With r2SCAN meta-GGA, we obtain for TaNb2W8 in C2/m a ΔHf of -0.1 eV per atom.
Calculations on Mn4NbMg in F-43m, No. 216 with r2SCAN meta-GGA yield a ΔHf of 0.1 eV per atom.
With r2SCAN meta-GGA, we obtain for AgNiCa4 in C2/c, No. 15 a ΔHf of -0.1 eV per atom.
With r2SCAN meta-GGA, we obtain for ZrCuAgZn in F-43m a ΔHf of -0.1 eV per atom.
Calculations on PdAgNaF6 in P-31c, No. 163 with r2SCAN meta-GGA yield a ΔHf of -1.8 eV per atom.
Calculations on Pd8Er3Sb4 in Fm-3m, No. 225 with r2SCAN meta-GGA yield a ΔHf of -0.9 eV per atom.
Calculations on ordered Hf0.75Ti0.25As in P3m1, No. 156 with r2SCAN meta-GGA yield a ΔHf of -1.1 eV per atom.
Calculations on ScNi4Zn2 in I4/mmm with r2SCAN meta-GGA yield a ΔHf of -0.3 eV per atom.